Simulation summary

With TASK on r2SCAN geometries, we obtain for the F-43m GaAs host with hafnium incorporated at 3.12% of the gallium lattice positions (6.9×10²⁰ cm⁻³) (periodic array of neutral dopants, at the undoped r2SCAN lattice, no spin-orbit coupling) (remark: not checked against measurements) an average energy of the spin-minority Hf d-derived level within the conduction band, referenced to the valence-band maximum of 2.56 eV, a minority-spin Hf d resonant band minimum in the conduction band relative to the VBM of 2.32 eV, an upper band edge of the Hf d level (minority spin) in the CB above the VB edge of 2.76 eV, an occupancy of the minority-spin Hf d level in the conduction band of 0.0 % and a minority-spin Hf d conduction-band level weight on Hf of 37 %.